Calculated properties

At the r2SCAN+rVV10 level, a loss peak (mostly the Si-H stretch of SiH2 bonded to N and O; the higher in wavenumber of 2 such) in the infrared difference spectrum (after less before, reacting groups only, field normal to the surface, 20 cm-1 line width) of the step O-SiH2(NHtBu)* + H2O → O-SiH2(OH)* + tBuNH2 (earlier: SiH2(NHtBu)2 binds at O-H and loses NHtBu as tBuNH2) on a-InGaZnO<sub>4</sub> (6.9 OH/nm²) (in-plane cell area of 1.2 nm²) (remark: such values missed their lab check in r2SCAN+rVV10; one small patch, and a learned potential made the glass; the product may have lower forms) shows a wave number (harmonic) of 2243 1/cm.